DFT results

Zn2GeS4 (space group #121) (temperature: 300) was studied in r²SCAN, where its κ_L along the highest-κ direction at 300 K (r2SCAN, BTE) equals 16.68 W m-1 K-1, its directionally averaged lattice thermal conductivity κ_l at 300 K for a monoisotopic composition (Peierls–Boltzmann equation, r2SCAN) equals 12.99 W m-1 K-1, its proportion of heat-carrying phonon scattering due to four-phonon interactions in an r2SCAN BTE calculation at 300 K equals 10.0 %, its phonon MFP at 50% of cumulative κ_L at 300 K from the Boltzmann transport equation with r2SCAN equals 158.0 nm, its r2SCAN-BTE κ_l ∥ a at 300 K equals 10.28 W m-1 K-1 and its b-axis κ_l at T = 300 K obtained by solving the BTE with the r²SCAN functional equals 10.28 W m-1 K-1. TiGeO4 (space group Cmmm) was studied in r²SCAN, where its density equals 5.17 g cm⁻³, its E_hull (compound itself excluded from the hull) equals 15 meV per atom and its cohesive energy of the solid equals 5.88 eV atom⁻¹. Within r²SCAN, RuBeSi (space group #43) is found to have an incompressibility of 232 GPa. Within r2SCAN, harmonic, CaPrCo4P4 (space group #123) is found to have a maximum phonon frequency (r2SCAN) of 399 1/cm, a r2SCAN minimum phonon frequency ω_min over cell-doubling modes (< 0 if imaginary) of 61 1/cm, a first phonon band gap edge ratio from r2SCAN (upper/lower, 1 when there is no gap) of 1.21 and a volumetric lattice heat capacity C_V/V at 298 K from r2SCAN harmonic phonons of 2.49 MJ/(m³·K). Y4Ta20Bi4Sb7O4 (space group #10) was studied in r2SCAN+rVV10, where its net magnetic moment μ equals 0.0 Bohr magnetons per atom. Ga2Nb4O13 (space group C2/m) was studied in HSE, where its computed minimum direct band gap equals 4.26 eV. CuCrTe2 (space group P-3m1) was studied in r²SCAN, where its elastic shear modulus equals 19 GPa and its modulus of elasticity equals 52 GPa. Within DD-r2SCANH with spin-orbit coupling, ZnGa2SiN4 (space group #121) is found to have a computed bandgap energy of 4.5 eV. ordered Sn0.3Ge0.5Si0.2O2 (space group #3) was studied in r²SCAN, where its E_form equals -2.0 eV atom⁻¹. BaMg3Al2Si2O10F2 (space group #5) was studied in HSE, where its net magnetic moment μ equals 0.0 Bohr magnetons per atom. a BaMgO2(10-10) slab (space group #152) was studied in r²SCAN, where its surface formation energy equals 1.1 J m⁻². Within r2SCAN+rVV10, an Au2Zn3(131) slab (space group #43) is found to have a surface formation energy of 1.1 J m⁻². Within r²SCAN, ScZr2N2 (space group Immm) is found to have a computed bandgap energy of 0.0 eV. Experimentally, Sm3CuGeS7 (P63) has a band gap of 2.29 eV (hexagonal, approximate). Within HSE, Sm3CuGeS7 (space group #173) (remark: 4f levels left out) is found to have a computed bandgap energy of 2.6 eV. perovskite potassium magnesium hydride was studied in r2SCAN+rVV10, where its incompressibility equals 39 GPa. RbInTe2 (space group #140) (temperature: 300) was studied in Boltzmann equation in the hybrid HSE06, where its κ_l,avg (HSE06, T = 300 K) equals 0.95 W m-1 K-1, its lattice contribution to the thermal conductivity at 300 K, minimized over direction (Boltzmann equation, HSE06 hybrid functional) equals 0.48 W m-1 K-1, its ratio of κ_L along the most conductive direction to that along the least conductive at 300 K (Boltzmann transport, HSE06) equals 3.90, its mean relative phonon linewidth at 300 K (BTE, HSE06) equals 3.00 % and its proportion of lattice thermal conductivity due to interband phonon tunnelling at 300 K (Boltzmann transport, HSE06) equals 7.74 %. Mg2CrNb2O8 (space group #14) was studied in r2SCAN+U, where its E_form equals -2.8 eV atom⁻¹. Zn2Ge2AsP3 (space group C2) was studied in r²SCAN, where its r2SCAN-BTE κ_l ∥ a at 300 K equals 27.54 W m-1 K-1, its b-axis κ_l at T = 300 K obtained by solving the BTE with the r²SCAN functional equals 25.76 W m-1 K-1, its c-axis lattice thermal conductivity at 300 K from the Boltzmann transport equation with r2SCAN equals 29.72 W m-1 K-1, its phonon MFP at 50% of cumulative κ_L at 300 K from the Boltzmann transport equation with r2SCAN equals 361.4 nm, its directionally averaged lattice thermal conductivity κ_l at 300 K for a monoisotopic composition (Peierls–Boltzmann equation, r2SCAN) equals 29.48 W m-1 K-1 and its proportion of heat-carrying phonon scattering due to four-phonon interactions in an r2SCAN BTE calculation at 300 K equals 7.2 %. Within r2SCAN+U, a LuCu6Ta7O22(01-12) slab (space group #148) is found to have a surface formation energy of 1.2 J m⁻². The (211) surface of Zr6RuOs2 (space group I4/mcm) was studied in r²SCAN, where its WF equals 3.6 eV. KTmS2 (space group #166) was studied in r2SCAN+rVV10 (remark: 4f moments left out), where its net magnetic moment μ equals 0.0 Bohr magnetons per atom. Within r2SCAN+D4, AlSiS (space group #166) is found to have an incompressibility of 41 GPa. Within G0W0 with spin-orbit coupling, CsSbO(OH)4 (space group #2) is found to have a computed bandgap energy of 6.7 eV. Within Boltzmann equation in PET-OMat, on a structure that the potential relaxed and DFT didn't, MgNiO2 (space group #166) (temperature: 300) (remark: without scattering by spins) is found to have a MLIP-BTE κ_l ∥ b at 300 K of 22.28 W m-1 K-1 and a MLIP-based BTE lattice thermal conductivity along c at 300 K of 18.95 W m-1 K-1.